Calculated properties

crystal	symmetry	theory	result
In4 Pd1 Pt3	R3	r²SCAN	mean Bader basin volume (Pd) 18.1 Å³; mean Bader basin volume (Pt) 21.1 Å³; mean Bader basin volume (In) 15.5 Å³
Cr2 O8 Rb1 Rh1	C2/m	r²SCAN	mean Bader basin volume (Rb) 26.1 Å³; mean Bader basin volume (Cr) 7.5 Å³; mean Bader basin volume (Rh) 11.1 Å³; mean Bader basin volume (O) 15.9 Å³